Cd$_2$OSe (space group I$\bar{4}$2d), selenium vacancy (V$_\text{Se}$); HSE06 (remark: further charges may be stable); ε(2+/+) − E$_v$: 0.80 eV; E$_c$ − ε(2+/+): 0.03 eV; ε(+/0) − E$_v$: 0.84 eV; E$_c$ − ε(+/0): 0.00 eV
ZnSe, interstitial hydrogen atom paired with an interstitial hydrogen atom (H$_\text{i}$–H$_\text{i}$); r²SCAN; ε(2+/0) − E$_v$: -0.19 eV